According to revTPSS, Zn substituting for Al in Cr2AlB2 (space group Cmmm) (1 in 5) has a mean density of states in a window of roughly ±0.4 eV centred on EF of 0.593 states/eV per atom.
According to WC, Zn at the Al position in Al2CuRh (space group P4/mmm) (substituted fraction x = 1/16) has a mean density of states in a window of roughly ±0.4 eV centred on EF of 0.315 states/eV per atom.